First-principles data

wurtzite AlN (P6_3mc), B–Y complex (B(Al)–Y(Al)), charge -1, Cs symmetry, local vibrational mode: the 3rd highest of 3, mostly of atoms other than the defect's B, in a phonon gap by DFT-r2SCAN => share of the mode's kinetic energy (on an N 1.60 Å from the defect's B, the higher in share of 2 such) 0.25, share of the mode's kinetic energy (on an N 1.52 Å from the defect's B) 0.17, share of the mode's kinetic energy (on an Al 2.39 Å from the defect's B) 0.08, share of the mode's kinetic energy (on a nearby N) 0.07, share of the mode's kinetic energy (on the defect's B) 0.06, share of the mode's kinetic energy (on an N 1.60 Å from the defect's B, the lower in share of 2 such) 0.03
alpha-GaN, Be–Si complex (Be(Ga)–Si(Ga)), charge 0, Cs symmetry, local vibrational mode: the 5th highest of 9, in a phonon gap by DFT-r2SCAN => share of the mode's kinetic energy (on an N 1.77 Å from the defect's Be) 0.26, share of the mode's kinetic energy (on the defect's Be) 0.25, share of the mode's kinetic energy (on an N 1.76 Å from the defect's Si) 0.17, share of the mode's kinetic energy (on an N 1.80 Å from the defect's Be, the higher in share of 2 such) 0.06, share of the mode's kinetic energy (on an N 1.80 Å from the defect's Be, the lower in share of 2 such) 0.03, angle of the motion from the c axis (for the defect's Be) 53 degrees
ordered Hf0.5Zr0.5O2 (Pc), O interstitial (O(i)), polar orthorhombic phase, Hf and Zr in alternate (001) planes, charge -2, C1 symmetry, local vibrational mode: the only one by DFT-r2SCAN (remark: may lie within the host's longitudinal optical band) => share of the mode's kinetic energy (on a nearby O) 0.26, share of the mode's kinetic energy (on an O 2.29 Å from the defect's O) 0.15, share of the mode's kinetic energy (on an O 2.38 Å from the defect's O) 0.14, share of the mode's kinetic energy (on the defect's O) 0.11, share of the mode's kinetic energy (on an O 2.43 Å from the defect's O) 0.04
cubic Y2O3, Si–H complex (Si(Y)–H(i)), charge 0, C3 symmetry, local vibrational mode: the highest of 4, mainly a stretch of Si-H by DFT-r2SCAN (remark: the structure may be metastable in r2SCAN) => share of the mode's kinetic energy (on the defect's H) 0.97, share of the mode's kinetic energy (on the defect's Si) 0.03, angle of the motion from a ⟨111⟩ direction (for the defect's H) 0 degrees
rhombohedral LaAlO3 (R-3c), Mg on Al's site next to N on O's site, charge +4, C1 symmetry, local vibrational mode: the 4th highest of 4 found about its light atoms, mostly of atoms other than the defect's N and Mg by DFT-r2SCAN (remark: may lie within the host's longitudinal optical band) => share of the mode's kinetic energy (on an O 1.89 Å from the defect's Mg) 0.55, share of the mode's kinetic energy (on a nearby O, the higher in share of 2 such) 0.08, share of the mode's kinetic energy (on a nearby O, the lower in share of 2 such) 0.08, share of the mode's kinetic energy (on the defect's Mg) 0.05, share of the mode's kinetic energy (on an O 1.90 Å from the defect's Mg) 0.03
zinc blende Si0.5Ge0.5 (F-43m), Ga–O complex (Ga(Si)–O(i)), an ordered alloy, charge -1, Cs symmetry, local vibrational mode: the 3rd highest of 3, in a phonon gap by DFT-r2SCAN => share of the mode's kinetic energy (on the defect's O) 0.26, share of the mode's kinetic energy (on a nearby Ge, the higher in share of 2 such) 0.13, share of the mode's kinetic energy (on a nearby Ge, the lower in share of 2 such) 0.13, share of the mode's kinetic energy (on a Si 1.61 Å from the defect's O) 0.11, share of the mode's kinetic energy (on a nearby Ga) 0.04, angle of the motion from a ⟨100⟩ direction (for the defect's O) 20 degrees
3C-SiC (F-43m), interstitial H next to interstitial H, 3C polytype, charge 0, Cs symmetry, local vibrational mode: the 4th highest of 5, a bend or wag of H across its bond to Si by DFT-r2SCAN => share of the mode's kinetic energy (on the defect's H nearest to Si) 0.94, angle of the motion from a ⟨110⟩ direction (for the defect's H nearest to Si) 5 degrees
monoclinic ZrO2 (P2_1/c), Si–Si complex (Si(Zr)–Si(Zr)), charge +1, C1 symmetry, local vibrational mode: the 3rd highest of 3, mainly a stretch of O-Si by DFT-r2SCAN => share of the mode's kinetic energy (on an O 1.66 Å from the defect's Si) 0.54, share of the mode's kinetic energy (on an O 1.64 Å from the defect's Si) 0.21, share of the mode's kinetic energy (on the defect's Si with the shorter distance to its nearest O) 0.12, share of the mode's kinetic energy (on an O 1.65 Å from the defect's Si) 0.04, share of the mode's kinetic energy (on an O 1.77 Å from the defect's Si) 0.03
3C-GaP, Si–Si complex (Si(Ga)–Si(Ga)), charge +1, C2v symmetry, local vibrational mode: the 3rd highest of 6, shared by the defect's Si and Si by DFT-r2SCAN => share of the mode's kinetic energy (on a P 2.28 Å from the defect's Si, the 3rd highest in share of 4 such) 0.05, share of the mode's kinetic energy (on a P 2.29 Å from the defect's Si, the lower in share of 2 such) 0.05, share of the mode's kinetic energy (on a P 2.28 Å from the defect's Si, the 4th highest in share of 4 such) 0.04, angle of the motion from a ⟨100⟩ direction (for one of the defect's two Si) 8 degrees
cubic ZnTe, Cl–P complex (Cl(Te)–P(Te)), charge 0, Cs symmetry, local vibrational mode: the 8th highest of 9, mostly of atoms other than the defect's P and Cl, in a phonon gap by DFT-r2SCAN => share of the mode's kinetic energy (on a nearby Te, the 2nd highest in share of 3 such) 0.04, share of the mode's kinetic energy (on a Zn 2.61 Å from the defect's Cl) 0.03, share of the mode's kinetic energy (on a nearby Te, the 3rd highest in share of 3 such) 0.03
ferroelectric orthorhombic HfO2, C substitutional on O (C(O)), charge +2, at a 4-fold site of O, C1 symmetry, local vibrational mode: the 2nd highest of 2, an asymmetric O-C-Hf stretch by DFT-r2SCAN (remark: may lie within the host's longitudinal optical band) => share of the mode's kinetic energy (on the defect's C) 0.72, share of the mode's kinetic energy (on an O 1.51 Å from the defect's C) 0.15
cubic GaAs, O–Sn complex (O(As)–Sn(Ga)), charge 0, C3v symmetry, local vibrational mode: the only one, 2-fold degenerate by DFT-r2SCAN => share of the mode's kinetic energy (on the defect's O) 0.91, share of the mode's kinetic energy (on a Ga 2.00 Å from the defect's O, the highest in share of 3 such) 0.03, share of the mode's kinetic energy (on a Ga 2.00 Å from the defect's O, the 2nd highest in share of 3 such) 0.03, share of the mode's kinetic energy (on a Ga 2.00 Å from the defect's O, the 3rd highest in share of 3 such) 0.03
cubic Sc2O3 (Ia-3), Mg on Sc's site next to N on O's site, charge +3, C1 symmetry, local vibrational mode: the 2nd highest of 2, an asymmetric O-N-O stretch by DFT-r2SCAN => share of the mode's kinetic energy (on the defect's N) 0.58, share of the mode's kinetic energy (on an O 1.39 Å from the defect's N) 0.29, share of the mode's kinetic energy (on an O 1.34 Å from the defect's N) 0.07, angle of the motion from a ⟨111⟩ direction (for the defect's N) 21 degrees
bixbyite In2O3, O interstitial (O(i)), charge -2, C3 symmetry, local vibrational mode: the highest of 3, 2-fold degenerate by DFT-r2SCAN => share of the mode's kinetic energy (on an O 2.56 Å from the defect's O, the highest in share of 3 such) 0.20, share of the mode's kinetic energy (on an O 2.56 Å from the defect's O, the 2nd highest in share of 3 such) 0.18, share of the mode's kinetic energy (on an O 2.56 Å from the defect's O, the 3rd highest in share of 3 such) 0.18, share of the mode's kinetic energy (on the defect's O) 0.17, share of the mode's kinetic energy (on a nearby O, the higher in share of 2 such) 0.04, share of the mode's kinetic energy (on a nearby O, the lower in share of 2 such) 0.03
rutile SnO2 (P4_2/mnm), In–N complex (In(Sn)–N(O)), charge +4, C1 symmetry, local vibrational mode: the 3rd highest of 4 by DFT-r2SCAN (remark: may lie within the host's longitudinal optical band) => share of the mode's kinetic energy (on an O 1.26 Å from the defect's N) 0.42, share of the mode's kinetic energy (on an O 1.28 Å from the defect's N) 0.42, share of the mode's kinetic energy (on the defect's N) 0.15
zinc blende InP, P–vacancy complex (P(In)–V(In)), charge -1, Cs symmetry, local vibrational mode: the 5th highest of 10 found about its light atoms, mostly of atoms other than the defect's P, in a phonon gap by DFT-r2SCAN (remark: further local modes may be missing) => share of the mode's kinetic energy (on a P 2.29 Å from the defect's P, the higher in share of 2 such) 0.25, share of the mode's kinetic energy (on a P 2.29 Å from the defect's P, the lower in share of 2 such) 0.19, share of the mode's kinetic energy (on a P 2.28 Å from the defect's P) 0.17, share of the mode's kinetic energy (on a nearby P, the higher in share of 2 such) 0.06, share of the mode's kinetic energy (on a nearby P, the lower in share of 2 such) 0.05
2H-WSe2, Cl–O complex (Cl(Se)–O(Se)), 2H polytype, at the measured lattice, charge +1, C3v symmetry, local vibrational mode: the 4th highest of 4, mostly of atoms other than the defect's O and Cl, in a phonon gap by DFT-r2SCAN => share of the mode's kinetic energy (on a W 2.06 Å from the defect's O, the highest in share of 3 such) 0.23, share of the mode's kinetic energy (on a W 2.06 Å from the defect's O, the 2nd highest in share of 3 such) 0.22, share of the mode's kinetic energy (on a W 2.06 Å from the defect's O, the 3rd highest in share of 3 such) 0.20